Computed values

rVV10 gives trigonal YGe₂SbTe₅ in P3m1 a formation energy per atom of -0.5 eV/atom.